Formula	Space group	Case	Theory	Result
barium iron arsenide (BaFe$_2$As$_2$)	I4/mmm, no. 139	-	DFT (r2SCAN)	formation energy -0.7 eV/atom
barium chromium nitride (BaCrN$_2$)	P4/nmm, no. 129	-	DFT (r2SCAN)	density 6.01 g/cm³; energy above competing phases 211 meV/atom; cohesive energy 4.56 eV/atom; states at Fermi level 0.41 per eV per atom
(NSF$_3$)$_{15}$(PSF$_3$)	Cm, no. 8	-	HSE06+D3	magnetic moment 0.0 μB/atom
VCrSi4	P2	-	DFT (r2SCAN)	formation energy -0.3 eV/atom
NiPdSi2	P21/m	(110) surface, no spin	DFT (r2SCAN)	surface energy 1.5 J/m2
ThHOCl(0001)	R$\bar{3}$m, no. 166	-	DD-RSH-CAM, as a correction to r²SCAN+rVV10	ionisation energy by DD-RSH-CAM 9.06 eV; electron affinity by DD-RSH-CAM 2.66 eV
Ba-Pt-Au compound Ba$_2$PtAu	Amm2, no. 38	(0 0 1) surface	RPBE	adsorption energy of N by RPBE 0.83 eV
Cu16InAl15Se24S8	P1	-	B3LYP	calculated band gap 2.5 eV
aluminum niobium bromide (AlNbBr$_8$)	Cmcm, no. 63	-	evGW0	calculated band gap 3.8 eV
Ti3Ru4Si	P4/mmm	-	DFT (r2SCAN)	magnetic moment 0.0 μB/atom
lanthanum cadmium arsenide (LaCd$_3$As$_3$)	Ama2, no. 40	neutral point defect Va$_{\mathrm{Cd}}$, Cd-rich	DFT (r2SCAN)	formation energy 1.3 eV
Au$_3$Te$_6$Se$_4$	P$\bar{1}$, no. 2	-	r²SCAN+rVV10	volume 28 Å³/atom